First-principles data

crystal, symmetry, theory, proportion of the phonon thermal conductivity due to interband tunnelling at 300 K in r2SCAN [%], r2SCAN Boltzmann-transport lattice thermal conductivity anisotropy (highest/lowest direction) at 300 K, minimum over directions of the lattice thermal conductivity κ_l at 300 K from r2SCAN Boltzmann transport [W/m-K], mode-averaged phonon linewidth normalized by frequency at 300 K with the r2SCAN meta-GGA [%], directionally averaged lattice thermal conductivity κ_L at 300 K from the r2SCAN phonon BTE [W/m-K]
Sr2GeSe4, Ama2, Boltzmann equation in r2SCAN, 36.82, 1.15, 0.45, 5.4, 0.48
Pd2TlS3, "P-3m1, No. 164", Boltzmann equation in r2SCAN, 10, 6.65, 0.36, 2.0, 1.72